According to HSE06+D3(BJ), ZrVS4 (zirconium vanadium sulfide) [No. 10] has a heat of formation of -1.44 eV atom⁻¹.
At the DFT-HSE06 level, GaInPAs [No. 156] shows a heat of formation of -0.38 eV atom⁻¹.
According to mTASK, MgCdO2 (magnesium cadmium oxide) [No. 166] (biaxially strained by +2.4% in the (0001) plane, cell otherwise fixed) has a calculated smallest valence-to-conduction band gap at the same k-point of 3.267 eV.
At the DFT (LDA) level, Y2Ni2Si (yttrium nickel silicide) [No. 71] (with the lattice vectors of Sc2Ni2Si) shows a D(E) averaged from about 0.2 eV below to about 0.2 eV above E_F of 0.627 states/eV per atom.
According to SevenNet-0 (machine-learned potential), Sc2LiCuO4 (scandium lithium copper oxide) [No. 166] (superlattice with 2/2 periodicity) has a heat of formation of -2.64 eV atom⁻¹.
According to DFT-HSE06, CdGaAlSSe3 [P1] has a heat of formation of -0.88 eV atom⁻¹.
At the r2SCAN+rVV10 level, Ru4Cu3NiP4 (ruthenium copper nickel phosphide) [No. 215] shows a heat of formation of -0.37 eV atom⁻¹.
At the MACE-MPA-0 (machine-learned potential) level, SnZnNa2SeTe3 [No. 8] shows a heat of formation of -0.57 eV atom⁻¹.